DFT results

compound  case  functional  remark  result
a-SiO2 surface with OH coverage of 4.1 nm⁻²  etch step (*O)2SiCl2 + HCl(g) + H2O(g) → (*O)SiCl3 + *OH + H2O(g) (HCl breaking the Si-O back bond, with H2O as the proton's relay; once the site has reacted with 1 HCl), site: Si, initial bonds: O 1.60 Å, O 1.61 Å, Cl 2.02 Å, Cl 2.04 Å, bond broken: 1.61 Å, cell area: 1.45 nm²  RPBE//r²SCAN+rVV10  r2SCAN+rVV10 missed its lab check on barriers; a proton is already shared or passed in the adsorbed state; one patch of a glass that a learned potential made; one site of one small amorphous model; the surface is metastable, as it has a lower form  activation barrier relative to the adsorbed reactants 1.20 eV; overall energy barrier (largest increase from any state to a subsequent one, including desorption) 1.20 eV
(2×1)-reconstructed Si(100) surface with each dimer atom capped by a single F  etch step (*Si)2(*SiF)Si• + SF4(g) → (*Si)2(*SiF)SiF + SF3(g) (the dangling bond taking F from SF4), in-plane cell area of 1.18 nm²  rev-vdW-DF2//r²SCAN+rVV10  r2SCAN+rVV10 missed its lab check on barriers; semilocal DFT tends to lower or remove radicals' barriers  activation barrier relative to the adsorbed reactants 0.23 eV; transition-state energy minus the sum of the isolated reactant energies -0.17 eV; backward barrier from a reaction intermediate 1.80 eV